Within DFT (r2SCAN), PbRb in No. 142 is found to have an electron DOS effective mass of 0.98 m0, an electron effective density of states (Nc) at 300 K of 2.4e+19 cm^-3, an energy separation between the two lowest conduction bands of 0.00 eV, a mh* of 0.55 m0, a DOS effective mass m*_DOS (holes) of 0.47 m0 and a NV (300 K) of 8.1e+18 cm^-3. Sn₂K₂CsCl₇ in No. 44 was studied in r²SCAN+rVV10, where its electron DOS effective mass equals 1.6 m0, its electron effective density of states (Nc) at 300 K equals 5.1e+19 cm^-3, its energy separation between the two lowest conduction bands equals 0.28 eV, its mh* equals 0.66 m0, its DOS effective mass m*_DOS (holes) equals 1.5 m0 and its NV (300 K) equals 4.8e+19 cm^-3. Within r²SCAN+rVV10, zinc phosphorus triselenide in No. 148 is found to have an electron DOS effective mass of 0.25 m0, an electron effective density of states (Nc) at 300 K of 3.1e+18 cm^-3, an energy separation between the two lowest conduction bands of 0.80 eV, a mh* of 0.69 m0, a DOS effective mass m*_DOS (holes) of 3.2 m0 and a NV (300 K) of 1.4e+20 cm^-3. Eu2H3Cl in P-3m1 was studied in DFT (r2SCAN), where its electron DOS effective mass equals 0.93 m0, its electron effective density of states (Nc) at 300 K equals 2.2e+19 cm^-3, its energy offset of the next same-spin conduction band equals 0.78 eV, its energy distance to the bottom of the conduction band of opposite spin equals 0.36 eV, its mh* equals 0.19 m0 and its DOS effective mass m*_DOS (holes) equals 0.18 m0. Within r²SCAN+rVV10, Sr₃Ba₃Sb₂As₄ in No. 189 is found to have an electron DOS effective mass of 0.51 m0, an electron effective density of states (Nc) at 300 K of 9.1e+18 cm^-3, an energy separation between the two lowest conduction bands of 0.16 eV, a mh* of 0.72 m0, a DOS effective mass m*_DOS (holes) of 1.1 m0 and a NV (300 K) of 3e+19 cm^-3. U₂YTl₃Se₆ in No. 12 was studied in r²SCAN+rVV10, where its electron DOS effective mass equals 2.8 m0, its electron effective density of states (Nc) at 300 K equals 1.2e+20 cm^-3, its energy offset of the next same-spin conduction band equals 0.00 eV, its mh* equals 15 m0, its DOS effective mass m*_DOS (holes) equals 9.0 m0 and its NV (300 K) equals 6.7e+20 cm^-3. Within r²SCAN+rVV10, C7H13ClN2O in P-1 is found to have an electron DOS effective mass of 8.9 m0, an electron effective density of states (Nc) at 300 K of 6.7e+20 cm^-3, an energy separation between the two lowest conduction bands of 0.34 eV, a mh* of 7.3 m0, a DOS effective mass m*_DOS (holes) of 6.5 m0 and a NV (300 K) of 4.1e+20 cm^-3. LaKSiS₄ in No. 4 was studied in r²SCAN+rVV10, where its electron DOS effective mass equals 2.2 m0, its electron effective density of states (Nc) at 300 K equals 8.1e+19 cm^-3, its energy separation between the two lowest conduction bands equals 0.38 eV, its mh* equals 0.90 m0, its DOS effective mass m*_DOS (holes) equals 3.1 m0 and its NV (300 K) equals 1.4e+20 cm^-3. Within r²SCAN+rVV10, CsKTiSe3 in C2/m is found to have an electron DOS effective mass of 6.2 m0, an electron effective density of states (Nc) at 300 K of 3.9e+20 cm^-3, an energy separation between the two lowest conduction bands of 0.73 eV, a mh* of 3.7 m0, a DOS effective mass m*_DOS (holes) of 5.8 m0 and a NV (300 K) of 3.5e+20 cm^-3. Within r²SCAN+rVV10, Ba₂Sb₃ in No. 14 is found to have an electron DOS effective mass of 1.2 m0, an electron effective density of states (Nc) at 300 K of 3.5e+19 cm^-3, an energy separation between the two lowest conduction bands of 0.00 eV, a mh* of 0.63 m0, a DOS effective mass m*_DOS (holes) of 1.7 m0 and a NV (300 K) of 5.5e+19 cm^-3. Within r²SCAN+rVV10, C₁₄H₁₀N₂O₂ in No. 2 is found to have an electron DOS effective mass of 8.9 m0, an electron effective density of states (Nc) at 300 K of 6.6e+20 cm^-3, an energy separation between the two lowest conduction bands of 0.09 eV, a mh* of 4.7 m0, a DOS effective mass m*_DOS (holes) of 9.9 m0 and a NV (300 K) of 7.8e+20 cm^-3. Within DFT (r2SCAN), silver(I) metaphosphate in No. 14 is found to have an electron DOS effective mass of 0.51 m0, an electron effective density of states (Nc) at 300 K of 9.2e+18 cm^-3, an energy separation between the two lowest conduction bands of 0.92 eV, a mh* of 9.6 m0, a DOS effective mass m*_DOS (holes) of 9.4 m0 and a NV (300 K) of 7.3e+20 cm^-3.